We ran PET-OMAD-S (machine-learned potential) on Ge-site Ga ($\mathrm{Ga_{Ge}}$) (site 2 of 3) in ZrNi$_{6}$Ge$_{6}$ (P$\bar{3}$1m) (1 in 18) and found that its substitutional energy is -0.3 eV. We ran HSE06 on a (1 0 0)-oriented Fe$_{3}$Al surface (I4/mmm) (6.0 Å film) (remark: doubtful: it includes the strain energy of another functional's geometry) and found that its surface energy σ is 1.9 J/m2. When ZrSnSSe$_{3}$ (P1) is calculated with rVV10, the unit-cell edge length a is 3.823 Å, the lattice constant b is 6.752 Å, the unit-cell parameter c is 7.159 Å, the calculated density is 5.077 g/cm³, the average nearest-neighbor distance ⟨d$_{NN}$⟩ is 2.656 Å and the average distance between Sn and its 6 nearest neighbours is 2.750 Å. We ran GW (G0W0@r2SCAN) on ordered In$_{1.5}$Al$_{0.5}$O$_{3}$ (P$\bar{6}$m2) and found that its theoretical maximum bandgap in the neighbourhood of the Fermi energy is 2.771 eV and its theoretical energy of the lowest unoccupied state relative to the highest occupied state is 2.771 eV. When a (111) slab of ordered Mg$_{2}$Si$_{0.25}$Sn$_{0.75}$ (about 12 Å thick, with Zn for the outermost Mg) is calculated with PBEsol, the theoretical energy band gap is 0.0 eV. When Si-site B ($\mathrm{B_{Si}}$) in Ge$_{5}$Si (P2/m) (1 in 8) is calculated with r2SCAN, the unit-cell edge length a is 6.852 Å, the lattice constant b is 3.955 Å, the unit-cell parameter c is 9.692 Å, the average distance from the dopant site to its 4 nearest neighbors is 2.145 Å and the ΔV/V (per-atom volumes) is -1.763 %. When Ca-site Ti ($\mathrm{Ti_{Ca}}$) (20-fold site) in CaNi$_{2}$Ga (C2/m) (1 in 9) is calculated with LDA (remark: doubtful: it includes the strain energy of another functional's geometry), the substitutional energy is 1.3 eV. We ran MACE-MPA-0 (machine-learned potential) on a neutral vacant Zr site ($\mathrm{Va_{Zr}}$) (4-fold site) in Zr$_{3}$SiO$_{8}$ (I$\bar{4}$2m) (24-atom cell, from the pure elements) and found that its E$_{f}$ is 14.7 eV. When the (11-20) surface of Ag3Cu4 (R-3m) (4.1 Å film) is calculated with WC (remark: doubtful: the k-mesh, or the interpolation on it, may be too coarse), the workfunction is 4.3 eV. We ran SG4 on Ca substituting for Y in YB4 (P4/mbm) (1 in 8) and found that its substitutional energy is 1.2 eV. We ran WC on Ni$_{8}$P (I4/mmm) and found that its theoretical energy band gap is 0.0 eV. We ran r2SCAN on In$_{2}$Al$_{4}$PAs$_{5}$ (Cm) and found that its theoretical maximum bandgap in the neighbourhood of the Fermi energy is 1.658 eV and its theoretical energy of the lowest unoccupied state relative to the highest occupied state is 1.658 eV. We ran PET-OMat-S (machine-learned potential) on a (1 1 0)-oriented half-Heusler ScNiSb surface (10.7 Å film) and found that its surface energy σ is 1.3 J/m2. When a (0 0 1)-oriented Np$_{2}$Se$_{5}$ surface (P4$_{2}$/nmc) (10.3 Å film) is calculated with PBEsol, the workfunction is 4.4 eV. When Pb substituting for Cu in CuInGe2O6 (R3) (1 in 4) is calculated with r2SCAN, the density of states within about 0.4 eV of the Fermi energy is 0.079 states/eV per atom. We ran HSE06 on Al$_{2}$Co$_{2}$Ni$_{2}$CuAg (Cmmm) (remark: doubtful) and found that its V/N is 13 Å³ per atom. We ran rVV10 on Se-site P ($\mathrm{P_{Se}}$) (site 4 of 7) in TiSn$_{3}$SSe$_{7}$ (P3m1) (1 in 28) (remark: doubtful: the moment doesn't fit the electron count, so bands are partly filled on this k-mesh) and found that its net spin magnetic moment per cell is 0.715 Bohr magnetons and its largest local magnetic moment (spin contribution) is 0.131 Bohr magnetons. When a (1 1 0)-oriented D03 Ta$_{3}$W surface (4.6 Å film) is calculated with r2SCAN, the workfunction is 4.6 eV. We ran HSE06 on a two-dimensional structure of Li$_{2}$HfCl$_{6}$ and found that its theoretical maximum bandgap in the neighbourhood of the Fermi energy is 5.705 eV and its theoretical energy of the lowest unoccupied state relative to the highest occupied state is 5.705 eV. When a neutral Se antisite on the Te site ($\mathrm{Se_{Te}}$) (site 3 of 3) in ordered W$_{0.25}$Mo$_{0.75}$Se$_{1.25}$Te$_{0.75}$ (Pm) (24-atom cell, from the pure elements) is calculated with rVV10, the E$_{f}$ is -0.7 eV. When a neutral He interstitial in K3CaHP2O8 (C2/m) (30-atom cell, from the pure elements) is calculated with r2SCAN-L (remark: doubtful: it includes the strain energy of another functional's geometry), the E$_{f}$ is 0.3 eV. When As substituting for Se (site 1 of 3) in In4Se3S (Imm2) (1 in 12) is calculated with r2SCAN+D3(BJ), the unit-cell edge length a is 4.013 Å, the lattice constant b is 32.84 Å, the unit-cell parameter c is 6.950 Å, the average distance from the dopant site to its 3 nearest neighbors is 2.575 Å and the ΔV/V (per-atom volumes) is -0.546 %. When a neutral Y-on-In antisite in LaY2In6 (P6/mmm) (27-atom cell) is calculated with r2SCAN, the density of states within about 0.4 eV of the Fermi energy is 0.428 states/eV per atom. We ran PET-OMat-S+D3(BJ) (machine-learned potential) on In substituting for Ge in α-cristobalite GeO2 (P41212) (1 in 8) and found that its substitutional energy is 3.2 eV.